Zr$_8$C$_3$N$_4$ [C2/m]
functional: r2SCAN
phonon-limited resistivity at 300 K along the most conductive direction (r2SCAN): 20.39 μΩ cm

Sc3Rh2Ga9 [Immm]
functional: r2SCAN
phonon-limited resistivity at 300 K along the most conductive direction (r2SCAN): 31.24 μΩ cm

Y$_4$P$_3$Se [I4/mmm]
functional: r2SCAN
phonon-limited resistivity at 300 K along the most conductive direction (r2SCAN): 15.74 μΩ cm
resistivity ratio of the least conductive to the most conductive direction at the r2SCAN level: 1.11
ρ$_{ph}$(77 K) from Ziman's formula with r2SCAN: 1.87 μΩ cm
r2SCAN phonon-limited TCR at 300 K: 0.384 % per K
Drude momentum relaxation time at T = 300 K calculated with r²SCAN: 19.7 fs
r2SCAN plasma frequency: 3.90 eV

Zr$_6$N [R$\bar{3}$]
functional: r2SCAN
phonon-limited resistivity at 300 K along the most conductive direction (r2SCAN): 62.94 μΩ cm
resistivity ratio of the least conductive to the most conductive direction at the r2SCAN level: 1.74
ρ$_{ph}$(77 K) from Ziman's formula with r2SCAN: 13.03 μΩ cm
r2SCAN phonon-limited TCR at 300 K: 0.368 % per K
Drude scattering time τ at 300 K: 9.5 fs
r2SCAN plasma frequency: 2.43 eV